Simulation summary

crystal; symmetry; case; functional; remark; result
In₄P₂BiSb; Cm; -; PET-MAD-S 1.6 (machine-learned potential); -; "shear modulus (Hill average) 21.63 GPa; Young's modulus (Hill average) 56.49 GPa; Poisson's ratio (Hill average) 0.306; longitudinal speed of sound in a polycrystal 3.670 km/s; transverse speed of sound in a polycrystal 1.942 km/s; elastic Debye temperature 206.1 K"
VTiBa₂S₆; P3̄m1; -0.75% biaxial strain in the (11-20) plane; DFT (LDA); -; volume 20.4 Å³/atom
InSc₂Y₃N₆; P3m1; +1% biaxial strain in the (0001) plane; PET-MAD-S 1.6 (machine-learned potential); -; volume 13.4 Å³/atom
ZrSiC₂; P3m1; -2% biaxial strain in the (0001) plane; DFT-PBE; -; "energy relative to the unstrained cell 10.91 meV/atom; mean in-plane stress, positive in tension -6.591 GPa"
InSbPAs; Pmm2; +0.75% biaxial strain in the (010) plane; DFT-PBEsol; -; "lattice constant a 4.010 Å; lattice constant b 5.524 Å; lattice constant c 4.098 Å; density 6.264 g/cm³; mean distance to the nearest neighbour 2.693 Å; shortest distance from P to its first shell of neighbours 2.691 Å"
antiperovskite GaFe₃C; -; spins alternating (111) planes; DFT-PBEsol; -; volume 10.3 Å³/atom
AlGaN₂; P3m1; -0.5% biaxial strain in the (0001) plane; CHGNet 0.3.0 (machine-learned potential); -; volume 11.1 Å³/atom
B₂NP; Amm2; at 3 GPa; PBEsol+D3(BJ); -; calculated smallest direct gap 0.985 eV
Zr₆CN₃; R3; -1.5% biaxial strain in the (0001) plane; DFT-PBE; -; calculated band gap 0.00 eV
Sn2Si3C5; R3m; +1% biaxial strain in the (10-10) plane; DFT-PBEsol; -; "hole mass (harmonic mean over directions) 0.462 m_e; energy relative to the unstrained cell 3.130 meV/atom; mean in-plane stress, positive in tension 4.046 GPa"
TaScO₄; P2₁; -; MS2; doubtful: it includes the strain energy of another functional's geometry; energy of formation -3.33 eV/atom
Mo₂HfN₃; P6̄m2; -; DFT-r2SCAN; -; density of states within about 0.4 eV of the Fermi level 0.397 states/eV per atom